the reaction PH2* → PH* + H* on RhAl(110) | non-spin-polarized r2SCAN+rVV10//rev-vdW-DF2 (remark: the same calculation in rev-vdW-DF2 missed its lab check; these minima needn't be the lowest) | ETS − E_min, with min the local minimum just before the transition state 0.072 eV | reverse barrier from the local minimum just after the transition state 0.322 eV
the reaction SiCH3* → CH3* + Si* on NiSi2(111) | non-spin-polarized r2SCAN+rVV10//rev-vdW-DF2 in VASP (remark: the same calculation in rev-vdW-DF2 missed its lab check; these minima needn't be the lowest) | ETS − E_min, with min the local minimum just before the transition state 1.016 eV | reverse barrier from the local minimum just after the transition state 0.866 eV